| formula | symmetry | system | method | result |
|---|---|---|---|---|
| MnAu9Cu2 | #123 | at 10 GPa | DFT-PBEsol | V/N 15 Å^3/atom |
| PbCd3S4 | #9 | - | DFT-PBEsol | mh* (harmonic average over directions) 0.890 m₀; energy relative to the Pm ordering -10.70 meV atom⁻¹ |